With GGA-PBEsol, we obtain for PtNi(11-20) surface (P-6m2, no. 187) (8.0 Å thin film) a mean density of states in a window of roughly ±0.2 eV centred on EF of 1.559 states/eV per atom, a degree of spin polarisation around EF of -58.80 % and a largest local spin magnetic moment μ_spin of 0.867 Bohr magnetons.
Calculations on the (010) surface of Cd2HgS2Se (Cm) (8.3 Å film) with GGA-PBE yield an electron affinity of 4.3 eV.
With DFT-LDA, we obtain for AgPAsI(110) surface (Pmm2, no. 25) (5.5 Å thin film) an electron affinity of 4.8 eV.
Calculations on Cu substituting for Ni in H2NiO2 (P-3m1) (1 in 9) with r2SCAN+rVV10 yield a total spin magnetic moment of the cell of 17 Bohr magnetons and a largest local spin magnetic moment μ_spin of 1.689 Bohr magnetons.
Calculations on HgMgSeTe(11-20) surface (R3m, no. 160) (4.4 Å thin film) with GGA-PBE yield an electron affinity of 3.4 eV.
With r2SCAN meta-GGA, we obtain for TiNb (Pm-3m) (remark: doubtful: it includes the strain energy of another functional's geometry) a ΔH_mix from the Im-3m end members Nb and Ti of 34.02 meV atom⁻¹.
Calculations on L10 PtPd(101) surface (6.7 Å thin film) with GGA-PBEsol yield a mean nearest-neighbour distance of 2.714 Å, a slab thickness d between the centres of the outermost atoms of 4.614 Å and a min. internuclear distance of 2.682 Å.
With PET-OMAD-S (machine-learned potential), we obtain for InGa2Sb2Bi(11-20) surface (P3m1, no. 156) (6.7 Å thin film) a surface energy per unit area of 0.4 J m-2.
With PET-OMat-S+D3(BJ) (machine-learned potential), we obtain for a 2D sheet of Ga3In3Se2Te4 (Cm, no. 8) (1 monolayer) a formation energy of -0.3 eV atom⁻¹.
Calculations on the (010) surface of MoPt2-type VPt2 (Immm) (7.6 Å film) with GGA-PBEsol yield an electron work function of 4.9 eV.
Calculations on Au_Cu in L11 CuNi (Au doping level: 25%) with GGA-PBEsol (remark: doubtful) yield a degree of spin polarisation around EF of -26.19 % and a total spin magnetic moment of the cell of 1.065 Bohr magnetons.
With GGA-PBE, we obtain for the (100) surface of SrRu2As2 (I4/mmm) (8.3 Å film) an electron work function of 3.6 eV.
Calculations on the (001) surface of Ti2Pd3 (Cmcm) (6.9 Å film) with rev-vdW-DF2 (remark: doubtful: it includes the strain energy of another functional's geometry) yield a surface energy per unit area of 1.8 J m-2.
Calculations on SnSiO4 (C2, no. 5) with GGA-PBE yield a density ρ of 3.166 g/cm^3, a mean nearest-neighbour distance of 1.771 Å, a unit-cell parameter a of 9.166 Å, a lattice parameter b of 5.265 Å, a c lattice constant of 9.167 Å and a conventional unit-cell parameter β of 91.72 degrees.
With r2SCAN meta-GGA, we obtain for Al2AsSb (R3m, no. 160) a unit-cell parameter a of 4.192 Å, a c lattice constant of 20.59 Å, a density ρ of 3.983 g/cm^3, a mean nearest-neighbour distance of 2.519 Å and a min. internuclear distance of 2.464 Å.
Calculations on FeCu(11-20) surface (R-3m, no. 166) (4.9 Å thin film) with GGA-PBEsol yield an electron work function of 4.3 eV.
Calculations on In3NAs2 (P3m1, no. 156) with r2SCAN meta-GGA yield a mean density of states in a window of roughly ±0.4 eV centred on EF of 0.098 states/eV per atom.
With DFT-LDA, we obtain for the (001) surface of diamond cubic Si (Fd-3m) (6.8 Å film, hydrogen-capped) an E_vac − E_VBM of 5.4 eV.
Calculations on neutral V_Te (next to 3 Ge and 3 Sb) in GeSb2Se2Te2 (R3m, no. 160) (cell size N_atoms = 28) with rev-vdW-DF2 yield a computed width of the largest electronic gap close to EF of 0.235 eV and a computed electronic gap between occupied and empty levels of 0.235 eV.
In the lab, SnS (Pnma) shows an ionisation energy of 4.71 eV (single crystal, 300 K, XPS). Calculations on the (010) surface of SnS (tin monosulfide) (Pnma, no. 62) (4.0 Å thin film) with MS2 yield an E_vac − E_VBM of 5.3 eV.
Calculations on Ge_Si in BeZrSi (P63/mmc, no. 194) (substitution level 1/8) with WC yield a ΔE_sub of 0.2 eV.
Calculations on HInO2(100) surface (Pmn21, no. 31) (6.6 Å thin film) with AM05 (remark: doubtful: it includes the strain energy of another functional's geometry) yield a surface energy per unit area of 1.2 J m-2.
Calculations on Ag_Mg (4-fold site) in PtMg2O4 (Imma, no. 74) (substitution level 1/8) with DFT-LDA yield a unit-cell parameter a of 5.919 Å, a lattice parameter b of 6.113 Å, a c lattice constant of 8.538 Å, an average bond length at the dopant site (4 nearest neighbors) of 2.127 Å and a lattice volume change on a per-atom basis of 2.513 %.
With GGA-PBEsol, we obtain for AlRe2Y2Sb(010) surface (Amm2, no. 38) (6.3 Å thin film) a surface energy per unit area of 1.9 J m-2.
Calculations on Sb substituting for Te (site 4 of 4) in WMoTe4 (P21/m) (12.5% Sb) with PBE+D3(BJ) yield a unit-cell parameter a of 6.383 Å, a lattice parameter b of 3.465 Å, a c lattice constant of 13.12 Å, an average bond length at the dopant site (3 nearest neighbors) of 2.834 Å and a lattice volume change on a per-atom basis of -1.342 %.
With PBE+D3(BJ), we obtain for a sheet of MoReS4 (Cm) (3 layers) a mean density of states in a window of roughly ±0.2 eV centred on EF of 0.459 states/eV per atom.
With PET-OMAD-S (machine-learned potential), we obtain for WSiC2 (R3m, no. 160) a bulk modulus B0 of 229 GPa.
With GGA-PBEsol, we obtain for FeMnTe2(10-10) surface (P-3m1, no. 164) (7.0 Å thin film) an electron work function of 4.5 eV.
Calculations on SnTiSr2O6 (Fm-3m, no. 225) with GW (G0W0 from PBEsol) yield a computed energy band gap of 4.8 eV.
Calculations on GaCsSe3(010) surface (P21/c, no. 14) (19.2 Å thin film) with vdW-DF-cx yield an E_vac − E_VBM of 4.1 eV.
Calculations on Cu5W(10-10) surface (P6322, no. 182) (3.9 Å thin film) with GGA-PBE yield a computed energy band gap of 0.0 eV.
Calculations on Na4O12IBr3 (R3) with GGA-PBEsol yield a computed energy band gap of 4.1 eV.